Task: estimate the PBE0-D3(BJ)//ωB97X-D3(BJ) result for the gas-phase ion-pair formation e⁻ + Fe(CO)4(PF3) → Fe(CO)3(PF3)⁻ + CO⁺ + e⁻ (remark: not checked against measurements; the double hybrid and the other functionals disagree).
Answer: thermodynamic threshold energy at 0 K 13.21 eV

Task: estimate the PBEsol result for the band of the Hf-O stretch of O bonded to Hf and Mo (mixed with the Hf-O stretch of OH bonded to three Hf; the lower in wavenumber of 2 such; one mode per cell) at the reacting site after the step O-H* + O-MoO2Cl* → (O)2MoO2* + HCl (earlier: MoO2Cl2 binds at O-H and loses Cl as HCl) on hydroxylated (-111)-oriented monoclinic HfO2 surface with 2.3 × 10¹⁴ terminal and 2.3 × 10¹⁴ bridging OH per cm² (1.3 nm² per periodic cell) (remark: such values missed their lab check in r2SCAN+rVV10; other bonds also changed, which the equation doesn't show; the product may have lower forms; less sure, as it couples to atoms that were held).
Answer: harmonic wavenumber 442 cm^-1

Q: What does LC-ωPBE-D3(BJ)/SMD//B3LYP-D4 give for the aqueous cleavage of the Si-C bond of SiF3-CF3 (a cluster model of a low-k film, as made or after a plasma) by HF2⁻ (3 further explicit waters, etchant at 1 mol/L, an alternative to the lowest path found, associative path) (remark: this method missed its lab check; rough, as a constrained structure stands in for a saddle)?
A: The effective activation Gibbs energy at 25 °C (maximum rise above the lowest preceding minimum, reactants included) is 129.0 kJ/mol.

Q: What does RPBE give for grain-boundary diffusion of Si along the (11-23)[1-100] symmetric tilt boundary of hcp Ru (remark: the same calculation in r2SCAN missed its lab check)?
A: The relative energy of substitutional Si, referenced to the most stable Si state there is 0.00 eV, the relative energy of the substitutional Si–vacancy pair on Ru sites, referenced to the most stable Si state there is 1.21 eV and the relative energy of the Si interstitial or interstitialcy, referenced to the most stable Si state there is 0.61 eV.

Task: estimate the r2SCAN result for cubic Ga1 N1 (F-43m) (fully relaxed (111)[11-2] shear deformation).
Answer: length of the most stretched Ga–N bond at 17.5% shear strain 1.965 Å, length of the most stretched Ga–N bond at 21% shear strain 1.971 Å, length of the most stretched Ga–N bond at 24.5% shear strain 1.977 Å, length of the most stretched Ga–N bond at 28% shear strain 1.985 Å, length of the most stretched Ga–N bond at 31.5% shear strain 1.993 Å and length of the most stretched Ga–N bond at 35% shear strain 2.002 Å

Q: What does a collision-limit estimate on ωB97M(2)//PBE0-D3(BJ) give for the gas-phase reaction Ga(SiH3)Cl2 → Ga(SiH3)Cl + Cl (remark: not checked against measurements)?
A: The upper bound on log10(k∞/s⁻¹) at 200 °C is -29.0, the upper bound on log10(k∞/s⁻¹) at 300 °C is -20.9 and the upper bound on log10(k∞/s⁻¹) at 400 °C is -15.3.

Task: estimate the r2SCAN+rVV10 result for the reaction Y(Me2amd)2* + F* + H(Me2amd)(g) → Y(Me2amd)3* + HF(g) (Me2amd = N,N'-dimethylacetamidinate) at a top Y atom (originally bonded to 8 F) on YF3(010) slab (1.66 nm² slab cell) (remark: not checked against measurements; a state may be metastable).
Answer: reaction energy of ligand uptake 2.53 eV

Q: What does r2SCAN+rVV10 give for an M-phase (P21/c) Hf0.5Zr0.5O2 (-111) film with 8 layers of metal ions and vacuum on both sides (alternately stacked Hf and Zr planes, 2 F replacing one O at a coverage of 4 substitution(s) per 44 Å² cell on each face) (remark: not checked against measurements)?
A: The bond length averaged over surface fluorine atoms attached to 1 cation is 1.88 Å, the mean net atomic charge from Bader analysis for surface fluorine bound to 1 cation is -0.65 e, the avg. bond length of surface F (CN = 2) is 2.14 Å, the ⟨q_Bader⟩ of surface F_2c is -0.73 e, the avg. bond length of surface F (CN = 3) is 2.27 Å and the ⟨q_Bader⟩ of surface F_3c is -0.77 e.

Q: What does r2SCAN give for an In atom (bonded to 6 O; 3.50 Å from the defect) at an O vacancy (charge +2; the missing O was bonded to 1 In and 2 Ga; nearest metals Ga at 2.1 Å, In at 2.1 Å, Ga at 2.6 Å, Ga at 3.0 Å and In at 3.5 Å) in a-In–Ga–Zn–O with cation ratio In:Ga:Zn = 1:4:1 (remark: not checked against measurements; a learned potential made the glass; without the cell's charged background, about 0.2 eV higher per unit of positive charge; with the core hole its sign may differ)?
A: The initial-state ΔBE(In 1s) vs. the In mean in the defect-free film is -0.25 eV and the ΔEB(In 1s, initial state) with respect to the same site in the defect-free cell is 0.01 eV.

Task: estimate the PBEsol result for diffusion of the interstitial H along the (211) twin boundary in C11b MoSi2 (remark: not checked against measurements).
Answer: migration energy barrier in the [1-20] direction 0.48 eV, migration energy barrier in the [21-5] direction 0.48 eV, minimum migration barrier over directions, relative to the bulk value 0.06 eV and migration barrier in the easiest direction minus the bulk's, plus the segregation energy -0.67 eV

Task: estimate the PBEsol result for the band of the bend of GeH bonded to Ge and two Si (2 modes per cell) at the reacting site before the step Br* + H* → HBr(g) (at the two atoms of one dimer (Ge-Br and Ge-H)) on otherwise H-covered Si(001)-2×1 (2.4 nm² cell).
Answer: mean harmonic wavenumber weighted by IR intensity 535 cm^-1

Task: estimate the rev-vdW-DF2 result for the reaction Pt(acac)2* + O* → Pt(acac)* + CH3C(O)2CHC(CH3)O* on Pt(111) (acac: acetylacetonate) (remark: this method missed its lab check; the saddle is only one stage's, and another may be higher; DFT didn't follow the whole path).
Answer: ΔE‡ from the separately adsorbed reactants 1.59 eV

Q: What does PBEsol give for the band of the antisymmetric Si-Cl stretch of Cl bonded to Si (2 modes per cell) at the reacting site after the step O-Si(SiCl3)Cl2* + H2O → O-Si(SiCl3)Cl(OH)* + HCl (earlier: Si2Cl6 binds at O-H and loses Cl as HCl; SiCl3 = trichlorosilyl) on amorphous InGaZnO4 with 6.9 OH/nm² (1.2 nm² per periodic cell) (remark: such values missed their lab check in r2SCAN+rVV10; one small patch, and a learned potential made the glass; another conformer than in r2SCAN+rVV10; the product may have lower forms)?
A: The mean harmonic wavenumber weighted by IR intensity is 575 cm^-1.

Task: estimate the rev-vdW-DF2 result for an ordered monolayer of the silanetriol C11H26O3Si (O-H* + R-Si(OH)3 → O-Si(OH)2R* + H2O, R = undecyl) on fully OH-capped 4H-SiC(0001) surface, one OH per topmost Si (molecular coverage 4.07 nm⁻², 1 per periodic cell) (remark: this kind of calculation missed its lab check; on the hexagonally stacked one of this polytype's two terraces; the silanes aren't cross-linked).
Answer: SAM thickness (uncoated surface's top atom to molecules' top atom, H atoms excluded) 12.1 Å

Q: What does HSE06 give for an Au_Al center in α-AlF3 (remark: this charge state isn't settled)?
A: The Au–F nearest-neighbour bond length for charge -1 is 2.09 Å, the displacement of Au from the lattice site in charge state -1 is 0.00 Å, the Au–F nearest-neighbour bond length for charge -2 is 2.12 Å, the displacement of Au from the lattice site in charge state -2 is 0.72 Å, the Au–Al nearest-neighbour bond length for charge -4 is 2.27 Å and the displacement of Au from the lattice site in charge state -4 is 1.49 Å.

Q: What does HSE06 ΔSCF on r2SCAN+rVV10 geometries give for a surface Zn atom (bonded to 3 O, and to O of the adsorbate; 1.5 Å below the adsorbate-free surface's top heavy atom) beside the adsorbed product of the step O-Sn(iPr)(NMe2)2* + H2O → O-Sn(iPr)(NMe2)(OH)* + HNMe2 (earlier: Sn(iPr)(NMe2)3 binds at O-H and loses NMe2 as HNMe2) on hydroxylated wurtzite ZnO(0001), with 5.6 bridging OH per nm² (coverage 0.92 per nm²) (remark: its lab check passed, but had no case like this; the slab has an unscreened polarization field; the slab's own field lowers the top's lines by roughly 0.2 eV against the substrate's; the product may have lower forms)?
A: The Zn 2p3/2 binding energy shift relative to the substrate peak is -0.06 eV.